{"compound": "CsCl-type ScRh", "method": "HSE06, intrinsic part, bands filled at 300 K", "spin Hall conductivity in HSE06 [ħ/e S/cm]": -140, "spin Hall conductivity in HSE06 with the spin along its own flow [ħ/e S/cm]": 0}
{"compound": "ScHf2Sb", "space_group": "Cmcm", "method": "HSE06, intrinsic part, bands filled at 300 K", "spin Hall conductivity in HSE06 [ħ/e S/cm]": -78, "spin Hall conductivity in HSE06 with the spin along its own flow [ħ/e S/cm]": 105}
{"compound": "Fe₂Al₉", "space_group": "P2₁/c, monoclinic", "method": "HSE06, intrinsic part, bands filled at 300 K", "remark": "without its moments", "spin Hall conductivity in HSE06 [ħ/e S/cm]": 43, "spin Hall conductivity in HSE06 with the spin along its own flow [ħ/e S/cm]": 84}
{"compound": "Hf3ZrO", "space_group": "C2/c", "method": "HSE06, intrinsic part, bands filled at 300 K", "spin Hall conductivity in HSE06 [ħ/e S/cm]": -120, "spin Hall conductivity in HSE06 with the spin along its own flow [ħ/e S/cm]": 124}
{"compound": "BiPd₂Te₃", "space_group": "P3m1, trigonal", "method": "HSE06, intrinsic part, bands filled at 300 K", "spin Hall conductivity in HSE06 [ħ/e S/cm]": 281, "spin Hall conductivity in HSE06 with the spin along its own flow [ħ/e S/cm]": 102}
{"compound": "Mo₃Te₄", "space_group": "R-3, rhombohedral", "method": "HSE06, intrinsic part, bands filled at 300 K", "spin Hall conductivity in HSE06 [ħ/e S/cm]": -304, "spin Hall conductivity in HSE06 with the spin along its own flow [ħ/e S/cm]": 150}
{"compound": "BiTe₂", "space_group": "C2/m, monoclinic", "method": "HSE06, intrinsic part, bands filled at 300 K", "spin Hall conductivity in HSE06 [ħ/e S/cm]": -4, "spin Hall conductivity in HSE06 with the spin along its own flow [ħ/e S/cm]": 45}